Computed values

## Y2Sc3N5 (space group Immm)
MACE-MPA-0 (machine-learned potential) results
shear modulus (Hill average): 143.0 GPa
Young's modulus (Hill average): 341.9 GPa

## Ca2Mg2CdO5 (space group Immm)
MACE-MPA-0 (machine-learned potential) results
shear modulus (Hill average): 77.84 GPa
Young's modulus (Hill average): 192.9 GPa
highest zone-centre vibration of the computed cell: 544.3 cm⁻¹
energy of mixing from Mg4CdO5 and Ca4CdO5 in the Immm structure: 37.08 meV/atom
Poisson's ratio (Hill average): 0.239
longitudinal speed of sound in a polycrystal: 7.219 km/s

## ZrTiSi2 (space group Pmn21)
PET-MAD-S 1.6 (machine-learned potential) results
shear modulus (Hill average): 90.69 GPa
Young's modulus (Hill average): 221.3 GPa
Poisson's ratio (Hill average): 0.220
longitudinal speed of sound in a polycrystal: 7.122 km/s
transverse speed of sound in a polycrystal: 4.266 km/s
elastic Debye temperature: 554.6 K

## Fe3Co2Pt (space group P4/mmm)
SevenNet-0 (machine-learned potential) results
shear modulus (Hill average): 57.53 GPa
Young's modulus (Hill average): 151.3 GPa
elastic constant C11: 183.8 GPa
elastic constant C12: 93.71 GPa
elastic constant C13: 119.2 GPa
elastic constant C33: 209.7 GPa